DFT results

| compound | space group | system | method | remark | result |
|---|---|---|---|---|---|
| 4H-SiC | - | beryllium replacing silicon, 4H polytype, charge -2, C3v symmetry, atom: the defect's Be, with 4 C as neighbours | r2SCAN meta-GGA | - | largest eigenvalue of the on-site force-constant matrix (all other atoms held fixed) 10.4 eV/Å²; intermediate principal value of the onsite force-constant tensor Φ<sub>ii</sub> (all other atoms clamped) 10.3 eV/Å²; self-force constant along the softest principal axis with the rest of the lattice frozen 10.0 eV/Å² |
| cuprite Cu<sub>2</sub>O | - | interstitial hydrogen atom, charge 0, D2d symmetry, atom: the defect's H, with 4 Cu as neighbours | r2SCAN meta-GGA | - | largest eigenvalue of the on-site force-constant matrix (all other atoms held fixed) 4.52 eV/Å²; intermediate principal value of the onsite force-constant tensor Φ<sub>ii</sub> (all other atoms clamped) 1.57 eV/Å²; self-force constant along the softest principal axis with the rest of the lattice frozen 1.53 eV/Å²; harmonic ZPE(H) − ZPE(D) 43 meV |
| wurtzite ZnO | P63mc | Ag on Zn's site next to N on O's site, charge 0, C1 symmetry, atom: the defect's N, with 3 Zn and 1 Ag as neighbours | r2SCAN meta-GGA | - | largest eigenvalue of the on-site force-constant matrix (all other atoms held fixed) 15.0 eV/Å²; intermediate principal value of the onsite force-constant tensor Φ<sub>ii</sub> (all other atoms clamped) 10.7 eV/Å²; self-force constant along the softest principal axis with the rest of the lattice frozen 9.62 eV/Å² |
| diamond-cubic Ge | - | substitutional carbon neighboring substitutional nitrogen, at the measured lattice, charge 0, C3v symmetry, atom: the defect's C, with 3 Ge as neighbours | r2SCAN meta-GGA | the cell may be too small | largest eigenvalue of the on-site force-constant matrix (all other atoms held fixed) 16.0 eV/Å²; intermediate principal value of the onsite force-constant tensor Φ<sub>ii</sub> (all other atoms clamped) 16.0 eV/Å²; self-force constant along the softest principal axis with the rest of the lattice frozen 4.13 eV/Å² |